We ran DFT-LDA on monoclinic MgCd₂HgS₄ (Pm) ([001] axis strained uniaxially by -2.4%) and found that its E(ε) − E(0) is 1.939 meV per atom and its longitudinal stress in uniaxial tension (+) or compression (−) is -1.105 GPa.
When orthorhombic HfTiNbPd (Cmm2) is calculated with optPBE-vdW, the mean atomic volume is 17.9 A^3/atom.